DFT results

compound & symmetry & theory & maximum ρλ over the transport axes [×10⁻¹⁶ Ω m²] \\
\hline
ScIrPtIn & I-4m2 & r²SCAN & 49.8 \\
IrV$_2$S$_4$ & C2/m, monoclinic & r²SCAN & 76.2 \\